hybrid DFT (HSE06) gives interstitial Ir in zinc-blende GaAs [F-43m] (charge +2, spin 1/2, about Cs symmetry, nucleus: As with 1 Ir at 2.44 Å and 3 Ga at 2.48 Å, 2.44 Å from the atom with the most spin) an eQV_zz/h at the ⁷⁵As nucleus of 17.4 MHz, an asymmetry parameter of the electric-field-gradient (EFG) tensor of 0.84, a spin density integrated over the atom's Voronoi cell of 0.133 electrons, a s-orbital spin population in the atom's PAW sphere of 0.006 electrons and a site-projected net spin of p character (PAW sphere) of 0.060 electrons.